Calculated properties

monoclinic Al7BN8 (Cm), interstitial sodium atom, an ordered alloy
functional: HSE06 hybrid DFT
dNN(Na–N) at q = +1: 2.01 Å
dNN(Na–B) at q = 0: 2.00 Å

orthorhombic Si2CN4 (Aea2), substitutional sodium impurity at the carbon site
functional: HSE06 hybrid DFT
remark: this charge state isn't settled
dNN(Na–N) at q = 0: 2.25 Å
distance of the Na atom from the lattice site, charge 0: 2.50 Å
dNN(Na–N) at q = -1: 2.27 Å
distance of the Na atom from the lattice site, charge -1: 2.15 Å
dNN(Na–N) at q = -3: 2.29 Å
distance of the Na atom from the lattice site, charge -3: 2.21 Å

monoclinic Al3YN4 (Cm), interstitial sodium atom, an ordered alloy
functional: r2SCAN meta-GGA
remark: this charge state isn't settled
dNN(Na–N) at q = 0: 2.33 Å

α-Si3N4, interstitial sodium atom
functional: HSE06 hybrid DFT
remark: this charge state isn't settled
dNN(Na–N) at q = -1: 2.36 Å

Ta3N5 (Cmcm), Na on Ta's site, on the 4c site with 6 N neighbours at a mean 2.08 Å
functional: HSE06 hybrid DFT
remark: this charge state isn't settled
dNN(Na–N) at q = 0: 2.20 Å
distance of the Na atom from the lattice site, charge 0: 0.10 Å
dNN(Na–N) at q = -4: 2.18 Å
distance of the Na atom from the lattice site, charge -4: 0.01 Å

monoclinic ordered In0.125Al0.875N (Cm), substitutional sodium impurity at the indium site, an ordered alloy
functional: r2SCAN meta-GGA
remark: this charge state isn't settled
dNN(Na–N) at q = +4: 2.31 Å
distance of the Na atom from the lattice site, charge +4: 1.36 Å
dNN(Na–N) at q = -1: 2.14 Å
distance of the Na atom from the lattice site, charge -1: 0.06 Å
dNN(Na–N) at q = -2: 2.15 Å
distance of the Na atom from the lattice site, charge -2: 0.01 Å